Computed values

| compound | space group | case | expt. | method | remark | result |
|---|---|---|---|---|---|---|
| VW3Se7Te | P3m1 | - | - | rVV10 | - | B_0 48 GPa |
| Y5LiIn4 | P4/mmm | external pressure of 2 GPa | - | DFT (LDA) | - | D(E) averaged from about 0.2 eV below to about 0.2 eV above E_F 0.706 states/eV per atom |
| Ti2MnSe3S3 | Cm | - | - | DFT (LDA) | doubtful: it includes the strain energy of another functional's geometry | formation energy from the elements -1.11 eV per atom |
| WMoSi4C6 | P3m1 | - | - | PBEsol+DMFT | - | maximum PM-phase persistent d-shell moment 0.150 Bohr magnetons; max. instantaneous d moment 1.751 Bohr magnetons; mass enhancement factor 1.059 |
| CdGe2Br6 | C2/m | - | - | r2SCAN+rVV10 | - | strong-absorption onset (α = 10 μm⁻¹) 3.486 eV; 589 nm reflectivity 18.85 %; refractive index n (λ = 589 nm) 2.535; extinction coefficient at 589 nm 0.000; refractive index n (λ = 193 nm) 1.297; extinction coefficient at 193 nm 2.062 |
| C16H2Br2F10N4 | P-1 | - | - | HISS | - | calculated direct gap E_g,dir 3.285 eV; harmonic average of the effective mass of holes over crystal directions 3.225 m₀ |
| Ru2Ni6Si3Ge | Pm | - | - | DFT-r2SCAN | - | V/N 11.7 Å3/atom |
| Ta2Mn3Al | P4/mmm | - | - | BLYP | doubtful: it includes the strain energy of another functional's geometry | formation energy from the elements -0.17 eV per atom |
| Co6GaAl5 | Cmmm | - | - | DFT-r2SCAN | - | a-axis length 3.998 Å; unit cell dimension b 11.99 Å; lattice constant c 5.652 Å; mass density 6.842 g/cm3; ⟨d_NN⟩ 2.443 Å |
| hafnium(IV) selenide | Pa-3 | - | - | rev-vdW-DF2 | - | B_0 91 GPa |
| MoTlOF2 | P4/mmm | - | - | vdW-DF-cx | - | D(E) averaged from about 0.2 eV below to about 0.2 eV above E_F 0.557 states/eV per atom |
| La2Hf2O5Se2 | I4/mmm | +0.75% biaxial strain in the (001) plane | - | DFT-r2SCAN | - | V/N 18.6 Å3/atom |
| ZrV2 | P6/mmm | - | ZrV2 (Fd-3m): band gap 0 eV (a metal, no gap) | DFT-HSE06 | - | calculated bandgap energy 0.00 eV |
| BaSnSb2O8 | C2/m | - | - | B3PW91 | - | calculated bandgap energy 3.86 eV |
| Pd6PTe2 | I4mm | - | - | DFT-PBEsol | - | formation energy from the elements -0.26 eV per atom |
| Li2MgCdBi2 | P-4m2 | - | - | DFT-r2SCAN | - | calculated bandgap energy 0.25 eV |
| Co2PtMn | Pmmm | - | - | DFT-PBEsol | not the ground state; without LO-TO splitting | highest optical phonon frequency at Γ 245 cm⁻¹ |
| WNi7 | Fm-3m | - | - | PET-OMat-S (machine-learned potential) | - | longitudinal sound speed in the polycrystalline material 5.616 km/s; transverse wave speed c_T in a polycrystalline solid 2.932 km/s; θ_D from elastic constants 434.3 K |
| lead zinc tungstate | I4/m | - | - | WC | - | calculated bandgap energy 2.32 eV |
| TaPt2Se3Te3 | Cm | - | - | HSE06+D3(BJ) | - | formation energy from the elements -0.41 eV per atom |
| Eu2H3Cl | P-3m1 | (0001)-plane biaxial strain: +0.8% | - | HISS | - | V/N 16.5 Å3/atom |
| MoCr3Al2C2 | P3m1 | - | - | vdW-DF-C09 | - | D(E) averaged from about 0.2 eV below to about 0.2 eV above E_F 0.751 states/eV per atom |
| Ti2FePdSb2 | I-42d | external pressure of 2.5 GPa | - | DFT-HSE06 | - | a-axis length 5.974 Å; lattice constant c 11.79 Å; mass density 7.916 g/cm3; ⟨d_NN⟩ 2.537 Å; min. Sb–1NN distance 2.531 Å; maximum distance from Sb to its first-shell neighbors 3.177 Å |
| TaCrNb2C4 | C2/m | - | - | MACE-MPA-0 (machine-learned potential) | - | V/N 10.7 Å3/atom |